First-principles data

h-boron nitride, N-on-B antisite next to a B-on-N antisite, at the measured lattice, charge +1, spin 1/2, about Cs symmetry, nucleus: B with 2 N at 1.38 to 1.41 Å and 1 B at 1.69 Å, 2.41 Å from the atom with the most spin; HSE06 (remark: in a test radical the isotropic part was over 25% off the all-electron value); isotropic ¹¹B hyperfine coupling a -8.43 MHz; axial ¹¹B hyperfine coupling b (A∥ = a + 2b) -1.81 MHz